First-principles data

We ran vdW-DF-cx on AgAlSe2 in R3m and found that its E_f is -0.40 eV per atom.
When monoclinic Na2Sb2SeS3 in C2/m, no. 12 is calculated with r2SCAN+D3(BJ) (remark: doubtful: it includes the strain energy of another functional's geometry), the E_f is -0.80 eV per atom.
We ran r2SCAN on triclinic Li2HgSiSe3Te in P1, no. 1 (P1 configuration, 50% heteroatomic pairs) and found that its E_f is -0.75 eV per atom.
When monoclinic Y-Ni-Zn compound Y2NiZn in P21/m, no. 11 is calculated with PBEsol, the E_f is -0.37 eV per atom.
We ran r2SCAN on orthorhombic strontium cadmium yttrium telluride (SrCd2YTe4) in Imma, no. 74 (Imma configuration, 62% heteroatomic pairs) and found that its E_f is -1.08 eV per atom.
We ran HSE06 on orthorhombic niobium tin oxide (NbSnO4) in Cmmm, no. 65 (remark: doubtful: it includes the strain energy of another functional's geometry) and found that its E_f is -2.16 eV per atom.
When orthorhombic Pt-Ag-Cu compound Pt3AgCu4 in Pmm2, no. 25 is calculated with SevenNet-l3i5 (machine-learned potential), the E_f is -0.09 eV per atom.
We ran r2SCAN on pyrite-type manganese ditelluride in Pa-3, no. 205 (remark: doubtful: it includes the strain energy of another functional's geometry) and found that its E_f is -0.39 eV per atom. Experiment gives MnTe2 (Pa-3) a formation enthalpy of -125.6 kJ/mol.
We ran r2SCAN on BaMoV2O8 in P-3m1 and found that its E_f is -2.68 eV per atom.
We ran r2SCAN on orthorhombic Sr-Pd-Fe-Bi compound SrPdFeBi2 in F222, no. 22 (remark: doubtful: it includes the strain energy of another functional's geometry) and found that its E_f is -0.30 eV per atom.
We ran vdW-DF2 on tetragonal Pb3CdSSe3 in P4mm, no. 99 and found that its E_f is -0.60 eV per atom.
We ran SevenNet-l3i5 (machine-learned potential) on triclinic C24H12F6 in P-1, no. 2 (remark: doubtful: it includes the strain energy of another functional's geometry) and found that its E_f is -0.31 eV per atom.
When rhombohedral Mg-La-Pd compound MgLaPd2 in R-3m, no. 166 is calculated with PET-MAD-S 1.6 (machine-learned potential), the E_f is -0.77 eV per atom.
We ran PBEsol on AgCuHgHfS4 in I-4 and found that its E_f is -0.62 eV per atom.
We ran MACE-MPA-0 (machine-learned potential) on cubic barium iridium sulfide (Ba2IrS6) in Fm-3m, no. 225 and found that its E_f is -0.72 eV per atom.
We ran r2SCAN on rhombohedral La2MnNiO6 and found that its E_f is -2.89 eV per atom.
We ran r2SCAN+rVV10 on tetragonal Hf4Pt4AlInSb2 in I-4, no. 82 and found that its E_f is -1.08 eV per atom.
We ran r2SCAN on tetragonal In4PAsSb2 in I-42m, no. 121 and found that its E_f is -0.28 eV per atom.
When tetragonal Mn-Pt-Cu compound MnPtCu2 in P4/mmm, no. 123 is calculated with PET-OMat-S (machine-learned potential), the E_f is -0.19 eV per atom.
We ran PBEsol on Sc4AsTeSe3 in P1 (P1 order) and found that its E_f is -1.50 eV per atom.
We ran PET-OMat-S (machine-learned potential) on MoReIrGe in F-43m and found that its E_f is 0.24 eV per atom.
When orthorhombic tritungsten carbide in Pnma, no. 62 is calculated with MS-PBEl (remark: doubtful: it includes the strain energy of another functional's geometry), the E_f is 0.18 eV per atom.
We ran r2SCAN+D3(BJ) on C5H4N2O3Se2 in P-1 and found that its E_f is -0.36 eV per atom.
We ran MACE-MPA-0 (machine-learned potential) on tetragonal niobium iridium germanide (Nb2IrGe2) in P4/mbm, no. 127 and found that its E_f is -0.33 eV per atom.